{"formula": "the reaction AlCl2F* → AlCl2* + F* on Al/Ir-terminated IrAl(110) precovered with 11.7 F per nm²", "case": "1.02 nm² cell", "xc": "harmonic transition-state theory on r2SCAN+rVV10//rev-vdW-DF2", "remark": "the same calculation in rev-vdW-DF2 missed its lab check on clean surfaces' barriers; the layer has a lower arrangement that the search missed; the surface itself rearranges; the layer rearranges into a higher form than its reference, and a lower one may exist; may include a further rebuilding of the surface; any barrier to entering the layer is left out; only an estimate, as no saddle converged; may be too fast, as any rise to the separated fragments isn't counted", "log10(sr) at 300 °C, with sr the reactive sticking coefficient without blocking by the layer": -0.4}